First-principles data

1. trigonal Li₆Zn₂In₄Ga₈Se₁₂S₅ in P3m1, gap: HSE06, wavelength: 589, thickness: 500: an independent-particle absorption spectrum with spin-orbit coupling (r2SCAN, with HSE06's shift) calculated energy of the absorption threshold above the fundamental gap, including spin–orbit interaction 0.14 eV, real part of the complex refractive index at 589 nm including spin-orbit effects 2.76, double refraction at a wavelength of 589 nm with spin-orbit effects included 0.040
2. triclinic Mg₂Zn₅Al₂O₁₄H₁₄Br₄Cl₂F₄ in P1̄, gap: HSE06, wavelength: 589, thickness: 500: an independent-particle absorption spectrum with spin-orbit coupling (r2SCAN, with HSE06's shift) calculated energy of the absorption threshold above the fundamental gap, including spin–orbit interaction 0.20 eV, real part of the complex refractive index at 589 nm including spin-orbit effects 1.93, double refraction at a wavelength of 589 nm with spin-orbit effects included 0.854
3. trigonal Ga₅As₅H₅I₂BrCl₂ in P3m1, gap: HSE06, wavelength: 589, thickness: 500: an independent-particle absorption spectrum with spin-orbit coupling (r2SCAN, with HSE06's shift) calculated energy of the absorption threshold above the fundamental gap, including spin–orbit interaction 0.66 eV, real part of the complex refractive index at 589 nm including spin-orbit effects 2.68, double refraction at a wavelength of 589 nm with spin-orbit effects included 0.555
4. tetragonal ScAlTeO₆ in P4₂nm, gap: HSE06, wavelength: 589, thickness: 500: an independent-particle absorption spectrum with spin-orbit coupling (r2SCAN, with HSE06's shift) calculated energy of the absorption threshold above the fundamental gap, including spin–orbit interaction 0.68 eV, real part of the complex refractive index at 589 nm including spin-orbit effects 1.94, double refraction at a wavelength of 589 nm with spin-orbit effects included 0.098
5. triclinic LiMg₁₁HgAu₅Al₆O₂₄ in P1̄, gap: HSE06, wavelength: 589, thickness: 500: an independent-particle absorption spectrum with spin-orbit coupling (r2SCAN, with HSE06's shift) calculated energy of the absorption threshold above the fundamental gap, including spin–orbit interaction 0.26 eV, real part of the complex refractive index at 589 nm including spin-orbit effects 2.59, double refraction at a wavelength of 589 nm with spin-orbit effects included 0.723